Calculations on MgRuIn (Amm2) (-3.6% biaxial strain in the (001) plane) with r2SCAN+D3(BJ) yield an elastic strain energy of 35.55 meV atom⁻¹ and a mean biaxial stress (tension positive) of -9.918 GPa. With PBEsol, we obtain for LaFe4Al8 (No. 139) (ε_biax = -2.25% in the (001) plane) an elastic strain energy of 15.00 meV atom⁻¹ and a mean biaxial stress (tension positive) of -7.310 GPa. Calculations on NiSiP2 (P-4m2) (-0.5% biaxial strain in the (001) plane) with MACE-MPA-0 (machine-learned potential) yield an elastic strain energy of 0.138 meV atom⁻¹ and a mean biaxial stress (tension positive) of -0.244 GPa. With PET-OMat-S (machine-learned potential), we obtain for LaYbH2O4 (No. 6) ((100) biaxial strain, ε_∥ = -2.4%, ε_⊥ = 0) an elastic strain energy of 10.22 meV atom⁻¹ and a mean biaxial stress (tension positive) of -5.986 GPa. With PET-OMAD-S (machine-learned potential), we obtain for Pb3CdSnTe5 (No. 160) (ε_biax = -0.8% in the (0001) plane) an elastic strain energy of 0.581 meV atom⁻¹ and a mean biaxial stress (tension positive) of -0.367 GPa. With r²SCAN, we obtain for KYIn2Cl6 (No. 146) (+1.5% shear, axes [1-100] and [0001]) an elastic strain energy of 0.148 meV atom⁻¹ and a τ of 0.091 GPa. Calculations on Sn7S6Se (No. 148) (ε_biax = +2.25% in the (11-20) plane) with PET-MAD-S 1.6 (machine-learned potential) yield an elastic strain energy of 3.880 meV atom⁻¹ and a mean biaxial stress (tension positive) of 0.972 GPa. Calculations on SiP2O7 (P63/m) (+2% biaxial strain in the (0001) plane) with revTPSS yield an elastic strain energy of 3.195 meV atom⁻¹ and a mean biaxial stress (tension positive) of 2.716 GPa. Calculations on zinc orthosilicate-V ((100) biaxial strain, ε_∥ = -3.6%, ε_⊥ = 0) with r²SCAN yield an elastic strain energy of 38.53 meV atom⁻¹ and a mean biaxial stress (tension positive) of -18.64 GPa. Calculations on LiH4PCO3 (P21/c) (+2.4% uniaxial strain along [010]) with r2SCAN+D3(BJ)-ATM yield an elastic strain energy of 0.569 meV atom⁻¹ and a tension-positive uniaxial stress of 0.923 GPa. With r2SCAN+D3(BJ), we obtain for RuO4 (ruthenium tetraoxide) (No. 15) ((001) biaxial strain, ε_∥ = +2%, ε_⊥ = 0) an elastic strain energy of 0.647 meV atom⁻¹ and a mean biaxial stress (tension positive) of 0.676 GPa. Calculations on Zn4TeSSe2 (No. 8) (+1.2% uniaxial deformation along [010]) with PBEsol yield an elastic strain energy of 0.605 meV atom⁻¹ and a tension-positive uniaxial stress of 0.952 GPa. With r²SCAN, we obtain for RbUO3Cl (No. 11) (+2% uniaxial deformation along [100]) an elastic strain energy of 1.073 meV atom⁻¹ and a tension-positive uniaxial stress of 0.803 GPa. Calculations on Zn4InAlO7 (No. 194) (-0.8% uniaxial deformation along [1-100]) with r²SCAN yield an elastic strain energy of 0.375 meV atom⁻¹ and a tension-positive uniaxial stress of -1.209 GPa. With PBEsol, we obtain for B4P3As (No. 156) (+2.4% shear, axes [11-20] and [1-100]) an elastic strain energy of 3.544 meV atom⁻¹ and a τ of 3.927 GPa. Calculations on ZnN6 (No. 5) (ε_biax = +1.6% in the (010) plane) with CHGNet 0.3.0 (machine-learned potential) yield an elastic strain energy of 0.404 meV atom⁻¹ and a mean biaxial stress (tension positive) of 0.237 GPa. With LDA, we obtain for hcp Al (P63/mmc) (+0.8% uniaxial strain along [0001]) (remark: doubtful: the k-mesh, or the interpolation on it, may be too coarse) an elastic strain energy of 0.638 meV atom⁻¹ and a tension-positive uniaxial stress of 1.491 GPa. With GFN1-xTB (tight binding), we obtain for WTi2S2Se4 (No. 156) (ε_biax = -3% in the (0001) plane) (remark: doubtful: it relaxed to a cell whose proportions differ from the given one's by over 8%) an elastic strain energy of 12.84 meV atom⁻¹ and a mean biaxial stress (tension positive) of -4.109 GPa. Calculations on PoSe2 (No. 166) (+1% uniaxial deformation along [1-100]) with rev-vdW-DF2 yield an elastic strain energy of 0.507 meV atom⁻¹ and a tension-positive uniaxial stress of 0.568 GPa. With PBEsol, we obtain for CdHgZn2S4 (No. 121) (+1% uniaxial deformation along [001]) an elastic strain energy of 0.267 meV atom⁻¹ and a tension-positive uniaxial stress of 0.423 GPa. With PBEsol, we obtain for KPH (No. 1) (-1.5% uniaxial deformation along [100]) an elastic strain energy of 0.457 meV atom⁻¹ and a tension-positive uniaxial stress of -0.168 GPa. With PET-MAD-S 1.6 (machine-learned potential), we obtain for ordered In0.4Al0.6P (No. 160) (ε_biax = -2% in the (0001) plane) an elastic strain energy of 9.035 meV atom⁻¹ and a mean biaxial stress (tension positive) of -3.358 GPa. Calculations on AuAgCl6 (No. 149) ((0001) biaxial strain, ε_∥ = +2.25%, ε_⊥ = 0) with PET-MAD-S 1.6 (machine-learned potential) yield an elastic strain energy of 4.857 meV atom⁻¹ and a mean biaxial stress (tension positive) of 1.359 GPa. With PET-OMat-S+D3(BJ) (machine-learned potential), we obtain for Be2Zn3S3Te2 (No. 160) (+3.6% shear, axes [0001] and [1-100]) an elastic strain energy of 2.110 meV atom⁻¹ and a τ of 0.923 GPa. With PBEsol, we obtain for In3Al2N2P3 (No. 160) ((0001) biaxial strain, ε_∥ = -3%, ε_⊥ = 0) an elastic strain energy of 24.87 meV atom⁻¹ and a mean biaxial stress (tension positive) of -7.287 GPa. With MACE-MPA-0 (machine-learned potential), we obtain for ZrSiC2 (No. 156) (ε_biax = -1.5% in the (0001) plane) an elastic strain energy of 3.884 meV atom⁻¹ and a mean biaxial stress (tension positive) of -3.139 GPa. With PET-OMAD-S (machine-learned potential), we obtain for ZrTa3C4 (No. 12) (+1.6% uniaxial deformation along [100]) an elastic strain energy of 2.773 meV atom⁻¹ and a tension-positive uniaxial stress of 4.981 GPa. With PBEsol, we obtain for In6GaAs6Sb (No. 160) ((0001) biaxial strain, ε_∥ = +3.6%, ε_⊥ = 0) an elastic strain energy of 26.82 meV atom⁻¹ and a mean biaxial stress (tension positive) of 3.905 GPa. With r²SCAN, we obtain for In2Al4PSb5 (No. 8) (ε_biax = -2.4% in the (001) plane) an elastic strain energy of 13.41 meV atom⁻¹ and a mean biaxial stress (tension positive) of -3.104 GPa. Calculations on 87R-carborundum ((11-20) biaxial strain, ε_∥ = +2.4%, ε_⊥ = 0) with PBEsol yield an elastic strain energy of 20.54 meV atom⁻¹ and a mean biaxial stress (tension positive) of 12.66 GPa. Calculations on Hg7O3Cl2 (Pbcm) (+2% biaxial strain in the (001) plane, other dimensions held) with LDA (remark: doubtful: it relaxed to a cell whose proportions differ from the given one's by over 8%) yield an elastic strain energy of 6.824 meV atom⁻¹ and a mean biaxial stress (tension positive) of 2.482 GPa. With LDA, we obtain for Mn2Ga3 (P-3m1) (-3.6% biaxial strain in the (0001) plane, other dimensions held) an elastic strain energy of 48.21 meV atom⁻¹ and a mean biaxial stress (tension positive) of -17.17 GPa.